First-principles data

compound	case	functional	remark	result
decomposition of surface-bound Co(CO)₃ to surface-bound Co(CO)₂ and CO on silicon-terminated CoSi₂(111)	-	rev-vdW-DF2	this method puts whole depositions too far uphill	surface reaction energy ΔE, each adsorbate in its own cell -1.07 eV
aqueous ligand substitution [SiO(OH)₃]⁻ + C₂H₆O₂ → [SiO(C₂H₅O₂)(OH)₂]⁻ + H₂O	ligand, in any protonation state: ethylene glycol	LC-ωPBE-D3(BJ)/SMD//B3LYP-D4 with no outer waters	not checked against measurements, and ωB97M-V/SMD's mean absolute error on binding constants is 8.1 log units	decimal logarithm of the equilibrium constant K at 25 °C 0.2
Si–Si bond cleavage in the silicon cluster model Si(SiH₃)(OH)₂-SiH₃ by HF and acetic acid in aqueous solution	3 additional explicit water molecules, 1 M preassociated etchant, alternative associative pathway, not the lowest path found	LC-ωPBE-D3(BJ)/SMD//B3LYP-D4	this method missed its lab check	activation free energy at 25 °C (largest rise from the reactants or any earlier minimum) 94.1 kJ/mol
the gas-phase dissociation Nb(NtBu)F2⁺ → NbF2⁺ + NtBu	-	ωB97M-V//ωB97X-D3(BJ)	not checked against measurements	energy of dissociation at 0 K 5.34 eV
LaOF⁻(g) → LaF(g) + O⁻(g)	-	ωB97M-V//ωB97X-D3(BJ)	not checked against measurements; spin-contaminated; the ion may have a lower form	energy of dissociation at 0 K 6.46 eV
CCCHCC* on Ru(101̄1)	-	rev-vdW-DF2	this method missed its lab check	formation energy referenced to gas-phase CH₄ and H₂ 5.31 eV
O at the fcc Cu Σ5 (210)[001] symmetric tilt GB	A = 0.86 nm² per solute	DFT-PBEsol	only its sign in r2SCAN was checked against measurements	Rice-Wang change in work of separation per solute atom, solute left in its as-cleaved position (negative if embrittling) -1.04 eV
adsorbed AlHCl₂ on Al-terminated Al₃Ta(110)	-	rev-vdW-DF2	this method missed its lab check	energy of adsorption (negative = exothermic) -2.19 eV; formation energy relative to Al(s), HCl(g) and H₂(g) -3.85 eV
amorphous InGaZnO_x (In/Ga/Zn molar ratio 2/1/1)	In atom (bonded to 5 O; to 4 O without the defect; 3.80 Å from the defect) at an O vacancy holding two H (charge +2; as one H on metal and a hydroxyl; the missing O was bonded to 3 In; nearest metals In at 1.9 Å, In at 2.1 Å, In at 2.3 Å, In at 3.1 Å and Ga at 3.3 Å)	LAK on r²SCAN geometries	such values missed their lab check, which had only other elements; a learned potential made the glass	¹¹⁵In NMR quadrupolar coupling parameter C_Q 130 MHz
gaseous WF3(OH)	name: trifluoro(hydroxo)tungsten	binary-encounter-Bethe (BEB) theory on Hartree-Fock orbitals with an ωB97M-V threshold	not checked against measurements; Hartree-Fock's electronic state may differ from DFT's	total EI cross section (70 eV) 7.96 Å²; total EI cross section (100 eV) 8.43 Å²; total EI cross section (200 eV) 7.63 Å²; total EI cross section (500 eV) 4.99 Å²; total EI cross section (1000 eV) 3.17 Å²
gas-phase dissociation YHEt2 → YEt2 + H	-	B2GP-PLYP-D3(BJ)//ωB97X-D3(BJ)	not checked against measurements	bond strength (BDE, 0 K) 3.06 eV
(Sc, W) co-doped anatase TiO₂ (2 Sc_Ti + 1 W_Ti in 16 f.u.)	energetically most favorable arrangement found, stress-free cell (P4̄m2)	r²SCAN+rVV10	not checked against measurements; functionals give different space groups	effective number of nearest neighbors around Sc 5.9; max. Sc displacement from ideal site 0.02 angstrom; mean bond distance around W 1.899 angstrom; smallest nearest-neighbor distance around W 1.867 angstrom; effective number of nearest neighbors around W 5.8; max. W displacement from ideal site 0.00 angstrom
clean amorphous InGaZnO₄ surface	F atom (bonded to C; F-C 1.34 Å; one of 3 alike) of intact adsorbed hexafluoroacetylacetone (enol), adsorbed at an areal density of 0.86/nm²	PBEsol ΔSCF on r²SCAN+rVV10 geometries	its lab check passed, but had no case like this; one small patch, and a learned potential made the glass; at best metastable, as a reacted form is lower; a bond of the surface opens	F 1s binding energy (referenced to the vacuum level of the adsorbate-free surface, calibrated to one measured line) 693.49 eV
pair of neutral C and Zr atoms in vacuum	lowest-lying state found, measured from the free-atom dissociation limit	scalar-relativistic CCSD(T)	not checked against measurements	interaction potential at an internuclear distance of 0.125 Å 11120.4 eV; interaction potential at an internuclear distance of 0.15 Å 8024.1 eV; interaction potential at an internuclear distance of 0.2 Å 4683.3 eV; interaction potential at an internuclear distance of 0.25 Å 3039.7 eV; interaction potential at an internuclear distance of 0.3 Å 2035.5 eV; interaction potential at an internuclear distance of 0.35 Å 1394.1 eV
wurtzite Al0.75Sc0.25N with In on 16.7% of the cation sites	stress-free, one quasi-random Al28Sc12In8N48 cell	DFT-HSE06	the same calculation in r2SCAN+rVV10 missed its lab check	square of the thickness-mode electromechanical coupling factor kt 12.4 %
Ag at the Σ9 (114)[1-10] symmetric tilt grain boundary in bcc Mo	substituting for Mo, 4.75 solute atoms per nm²	LAK + Landauer transport	the same calculation in r2SCAN missed its lab check on pure metals' clean boundaries; may not be converged	increase in resistance-area product over the clean boundary 0.228 fΩ m²; AR 1.19 fΩ m²; R̄ 58.5 %; conductance per area from the Landauer formula 0.4926 ×10¹⁵ S/m²
C₂H₄/RhSi(011) adlayer system with Si termination (MnP-type, b < a < c)	1.58 nm² surface supercell	rev-vdW-DF2	not checked against measurements; a forced packing, past saturation; lies above a mixture of thinner and denser layers in rev-vdW-DF2	average adsorption energy per adsorbate at a coverage of 5.7 nm⁻² (negative if bound) -0.81 eV
BuOH adsorbed on hydroxylated α-Al2O3(0001), with 15.3 bridging OH per nm²	coverage 0.73 per nm², intact	r²SCAN+rVV10	-	shortest H···O hydrogen-bond distance in O-H···O, adsorbate as donor 1.65 angstrom; maximum change in O–H bond length upon adsorption 0.036 angstrom
gas-phase reaction Ru(CH2CHCHCH2)(PhEt) → Ru(CH2CHCHCH2) + PhEt	PhEt: ethylbenzene	r²SCAN-D4//PBE0-D3(BJ)	not checked against measurements	molar reaction enthalpy at 298 K 311.4 kJ/mol
CH₂OH* dissociation into CH₂* and OH* on Co(0001)	-	harmonic transition-state theory on r²SCAN+rVV10//rev-vdW-DF2	the same calculation in rev-vdW-DF2 missed its lab check on barriers	log10 of the forward rate constant in s⁻¹ at 200 °C 7.4; log10 of the forward rate constant in s⁻¹ at 300 °C 8.5; log10 of the forward rate constant in s⁻¹ at 400 °C 9.2; lg(k_rev/s⁻¹) at 300 °C, site-normalised, unit coverages -0.8
slab model of the monoclinic Hf₀.₅Zr₀.₅O₂ (001) surface (P21/c, free-standing, 6 cation layers)	Hf and Zr ordered on alternate planes, each surface having 1 × (2 N in place of 3 O) per 27 Å²	HSE06 on r²SCAN+rVV10 geometries	not checked against measurements	surface energy σ (mean of both faces, relative to the crystal and free NH3 and H2O at 0 K) 4.6 J/m^2; energy with respect to the bulk monoclinic (P21/c) phase and isolated NH₃ and H₂O molecules at 0 K 1277.1 meV per cation; ΔE_bulk of the parent phase relative to the m-phase (P21/c) 0.1 meV per cation; substitution energy relative to the bare film per 3 O replaced with 2 N, with NH₃ as reactant and H₂O as product (negative if favourable) 5.104 eV; size of the vacuum-level shift from one face to the other 0.10 eV; IE shift vs. bare film (from bulk Ev, avg. of both faces) 0.34 eV
biaxially strained H-covered Si(001)-(2×1), ε = +1.5%	reaction BH3(g) + H* → BH2* + H2(g) (exchange with a surface group; the two bonds swap partners) at a surface Si atom, surface cell area 2.44 nm²	ωB97M-V//r²SCAN+rVV10	not checked against measurements; a higher saddle may lie on the way; no saddle was found	ΔE‡ (from the adsorbed state) 0.78 eV; overall kinetic barrier for reaction and desorption (largest cumulative climb between any state and a later one) 0.78 eV
otherwise H-covered Si(001)-2×1	reaction SiH3CH3(g) → SiH3* + CH3* (dissociative adsorption) at the two atoms of one dimer (bare Ge and bare Ge), 2.36 nm² cell	transition-state theory on HSE06-D3(BJ)//r²SCAN+rVV10	r2SCAN+rVV10 missed its lab check on barriers	log₁₀ of the rate of crossing the barrier from the gas, per free site, in s⁻¹, at p = 1 Torr and T = 400 °C -5.4; log₁₀ of the rate of crossing the barrier from the gas, per free site, in s⁻¹, at p = 1 Torr and T = 600 °C -3.7; log₁₀ of the rate of crossing the barrier from the gas, per free site, in s⁻¹, at p = 1 Torr and T = 800 °C -2.6; log₁₀ of the rate of crossing the barrier from the gas, per free site, in s⁻¹, at p = 1 Torr and T = 1000 °C -1.7; log10[k(400 °C)/s⁻¹], starting from the adsorbed state 1.1; log10[k(600 °C)/s⁻¹], starting from the adsorbed state 3.7
electron-impact ion-pair formation from gas-phase TiCl₃(NCO) yielding TiCl₃⁺ and NCO⁻	-	r²SCAN-D4//ωB97X-D3(BJ)	not checked against measurements	thermodynamic threshold (T = 0 K) 9.54 eV
CH₃CCH* dissociation to CH₃CC* + H* over ε-TaN(101̄1) with N termination	-	rev-vdW-DF2	not checked against measurements	surface reaction energy ΔE, each adsorbate in its own cell -0.01 eV
wurtzite ZnO with Sc on 4.17% of the cation sites and compensating vacancies on 2.08% of the cation sites	stress-free, one quasi-random Zn45Sc2O48 cell, single domain	DFT-PBEsol	the same calculation in r2SCAN+rVV10 missed its lab check; functionals disagree widely	piezoelectric strain coefficient d33 21.8 pm/V; effective d33,f of a film clamped by its substrate, along c 11.17 pm/V
MgO	Hᵢ–Vac_{Mg} complex, charge +1, spin 1, about Cs symmetry, nucleus: O with 6 Mg at 2.08 to 2.14 Å, 2.94 Å from the atom with the most spin, mean of 4 alike	DFT-HSE06	HSE06, which gave the structure, may spread the hole too far	¹⁷O Fermi contact term -1.00 MHz; b(¹⁷O) in A∥ = a + 2b -2.56 MHz; quadrupolar coupling constant χ of oxygen-17 -0.72 MHz; quadrupole asymmetry parameter 0.57; Voronoi atomic spin population ρ 0.028 electrons; s contribution to the site's PAW-sphere spin magnetisation 0.001 electrons
polar orthorhombic (Pca21) HfO2 with Si on 6.25% of the cation sites	(111) film at -2% biaxial strain, one quasi-random Hf30Si2O64 cell, single domain, axis 1 the long one and 3 along the polarization as counted from fluorite	r²SCAN+rVV10	not checked against measurements	C44 91 GPa; C55 53 GPa; C66 117 GPa
hydroxylated m-HfO₂(001) with 7.6 bridging OH groups per nm²	reaction O-H* + Hf(NEtMe)4 → O-Hf(NEtMe)3* + HNEtMe (first ligand exchange), surface cell area 1.06 nm²	r²SCAN+rVV10	crowded by its periodic images	ΔZPE_ads before reaction -0.01 eV
ZnCl₂ adsorbate on the (101) surface of α-cristobalite SiO₂ with a single silanol coverage of 4.9 per nm²	associative (non-dissociative) adsorption at 0.61 nm⁻²	RPBE-D3//r²SCAN+rVV10	the same calculation in r2SCAN+rVV10 missed its lab check	adsorption energy, defined as E(adsorbate/surface) − E(surface) − E(free adsorbate) -1.00 eV
a-Ga-Zn-O (cation ratio Ga:Zn = 1:1)	O atom (bonded to 1 Ga and 2 Zn at 1.79 to 1.95 Å), undefected host, quenched structure no. 2	LAK on r²SCAN geometries	such values missed their lab check; a learned potential made the glass; the sign means little, as η is near 1	oxygen-17 quadrupolar coupling C_Q -4.48 MHz
a shorted capacitor of polar (Pca21) Hf0.5Zr0.5O2 (001) between Ti-ended TiN(111) electrodes	8 cation planes thick, ordered alloy, rock-salt TiN strained to fit the film, abrupt single-domain model, polarization counted from cubic fluorite, polarized from bottom to top, with one O vacancy between cation planes 7 and 8 from the bottom, on a site that is threefold in the bulk, one per 79 Å², neutral cell	r²SCAN+rVV10	not checked against measurements; the film became distorted at an interface	uncorrected energy cost of creating a vacancy, taking O₂ at 0 K as the reference state 5.88 eV; electrons transferred from defect to bottom-electrode atoms (Bader) -0.03; electron donation from the defect to the top electrode (TE) atoms by Bader partitioning -0.14